First-principles data

Crystal & System & Theory & Remark & Result \\
\hline
an O vacancy with added NH near the interface of amorphous HfO2 on amorphous InGaZn4O7 & 0.2 Å into the amorphous HfO2 from interface 1 & DFT-r2SCAN & one site in one model; the passivant doesn't stay bonded at the defect; this method missed its lab check & N-H bond length (charge state +3) 1.027 Å; harmonic N-H stretch wavenumber (charge state +3) 3314 cm-1; anharmonic N-H stretch wavenumber (charge state +3) 3142 cm-1; harmonic N-D stretch wavenumber (charge state +3) 2421 cm-1; anharmonic N-D stretch wavenumber (charge state +3) 2329 cm-1 \\
an O vacancy with added NH near the interface of amorphous Al2O3 on amorphous InGaZnO4 & 1.5 Å into the amorphous InGaZnO4 from interface 1 & DFT-r2SCAN & one site in one model; this method missed its lab check & N-H bond length (charge state +2) 1.021 Å; harmonic N-H stretch wavenumber (charge state +2) 3376 cm-1; anharmonic N-H stretch wavenumber (charge state +2) 3197 cm-1; harmonic N-D stretch wavenumber (charge state +2) 2467 cm-1; anharmonic N-D stretch wavenumber (charge state +2) 2371 cm-1 \\
N dangling bond (backed by three Ga) with added H near the interface of SiO2 on the polar faces of GaN & 1.0 Å into the GaN from interface 2, the N face, (000-1), of GaN against SiO2 & DFT-r2SCAN & one site in one model; this method missed its lab check & N-H bond length (charge state 0) 1.026 Å; harmonic N-H stretch wavenumber (charge state 0) 3358 cm-1; anharmonic N-H stretch wavenumber (charge state 0) 3197 cm-1; harmonic N-D stretch wavenumber (charge state 0) 2454 cm-1; anharmonic N-D stretch wavenumber (charge state 0) 2367 cm-1 \\
nitrogen dangling bond (two silicon neighbors) with added hydrogen close to the interface between Si$_3$N$_4$ and (001) silicon & 4.1 Å into the amorphous Si3N4 from interface 2 & DFT-r2SCAN & one site in one model; this method missed its lab check & N-H bond length (charge state 0) 1.016 Å; harmonic N-H stretch wavenumber (charge state 0) 3394 cm-1; anharmonic N-H stretch wavenumber (charge state 0) 3194 cm-1; harmonic N-D stretch wavenumber (charge state 0) 2480 cm-1; anharmonic N-D stretch wavenumber (charge state 0) 2373 cm-1 \\
gaseous N2H4⁺ & doublet, cation of: hydrazine & ωB97X-D3(BJ) & - & N-H bond length 1.013 Å; N-N distance 1.305 Å \\
complex of one oxygen vacancy and added NH near the boundary between an amorphous SiO$_2$ film and the underlying amorphous InGaZnO$_4$ (atomistic model 2) & 0.4 Å into the amorphous SiO2 from interface 1 & DFT-r2SCAN & one site in one model; this method missed its lab check & N-H bond length (charge state 0) 1.024 Å; harmonic N-H stretch wavenumber (charge state 0) 3396 cm-1; anharmonic N-H stretch wavenumber (charge state 0) 3247 cm-1; harmonic N-D stretch wavenumber (charge state 0) 2482 cm-1; anharmonic N-D stretch wavenumber (charge state 0) 2401 cm-1 \\